Simulation summary

Calculations on FeCoNi2 [P4/mmm] with MS1 yield a density of states within about 0.4 eV of the Fermi energy of 0.448 states/eV per atom, a spin polarisation in the vicinity of the Fermi level of -34.85 % and a maximum site-projected spin moment of 2.930 Bohr magnetons. Calculations on CrIr3 [Pm-3m] with r2SCAN+SOC yield a density of states within about 0.4 eV of the Fermi energy of 0.699 states/eV per atom, a maximum site-projected spin moment of 2.408 Bohr magnetons and a maximum on-site orbital magnetic moment (absolute value) of 0.084 Bohr magnetons. With GGA-PBEsol, we obtain for Zr2Ti2IrCu [P4/mmm] (superlattice, 1/1 stacking) a density of states within about 0.4 eV of the Fermi energy of 0.705 states/eV per atom. With HSEsol, we obtain for ZrTiPt2Si4 [Amm2] (superlattice, 1/1 stacking) a density of states within about 0.4 eV of the Fermi energy of 0.208 states/eV per atom.